{"formula": "K₂MoBr₄Cl₂", "sg": "C2/m", "xc": "r2SCAN+U+rVV10", "volume [Å³/atom]": 29.0}
{"formula": "Y2AgAl3", "sg": "Cm", "xc": "DFT (r2SCAN)", "electrons per atom (filled shells, Y 4d)": 2.1, "band centre from the Fermi level (filled shells, Y 4d) [eV]": -1.96, "electrons per atom (filled shells, Ag 4d)": 9.7, "band centre from the Fermi level (filled shells, Ag 4d) [eV]": -5.43, "electrons per atom (filled shells, Al 3p)": 2.4, "band centre from the Fermi level (filled shells, Al 3p) [eV]": -2.52}
{"formula": "Sr6Te3SeS2", "sg": "C2/m", "xc": "r2SCAN+rVV10", "shear modulus [GPa]": 27.9, "Young's modulus [GPa]": 68.8, "Poisson ratio": 0.23, "density [g/cm³]": 4.49, "hydrostatic bulk modulus [GPa]": 43.0, "universal anisotropy index": 0.70}
{"formula": "C₁₉H₂₀Ru", "sg": "P-1", "xc": "r2SCAN+rVV10", "volume [Å³/atom]": 8.4}
{"formula": "Co₂Pd", "sg": "Pnma", "xc": "DFT (r2SCAN)", "field gradient Vzz (Pd) [×10²¹ V/m²]": 0.99, "field gradient's asymmetry (Pd)": 0.35, "quadrupole coupling size (Pd) [MHz]": 15.8, "highest NQR line (Pd) [MHz]": 4.62}
{"formula": "Rb₂U₂HfTe₆", "sg": "C2/m", "xc": "r2SCAN+rVV10", "states at Fermi level with spin-orbit coupling [per eV per atom]": 0.13}
{"formula": "Rb₃AcBi₂O₆", "sg": "P-3m1", "xc": "DFT (r2SCAN)", "distance to the next valence band [eV]": 0.13}
{"formula": "Ca₂MgSbAs", "sg": "Cmc2₁", "xc": "r2SCAN + spin-orbit coupling", "valence spin splitting [meV]": 16, "valence spin splitting coefficient α [eV Å]": 0.43, "conduction spin splitting [meV]": 0.00}